First-principles data

Q: What does harmonic transition-state theory on rev-vdW-DF2 give for the surface reaction SiH3N(C(CH3)(NCH3))(CH3)(ads) → SiH2N(C(CH3)(NCH3))(CH3)(ads) + H(ads) on CoSi2(111) with Si termination (remark: this method missed its lab check on barriers; the saddle is mainly another motion than the bond's breaking)?
A: The base-10 logarithm of the forward reaction rate constant in s⁻¹ at 200 °C is 7.8, the base-10 logarithm of the forward reaction rate constant in s⁻¹ at 300 °C is 8.5, the base-10 logarithm of the forward reaction rate constant in s⁻¹ at 400 °C is 9.1, the log10 k_b (s⁻¹ per site, unit coverages) at 300 °C is -4.7 and the common logarithm of the reaction probability per molecule striking the surface from the gas at 300 °C is -1.7.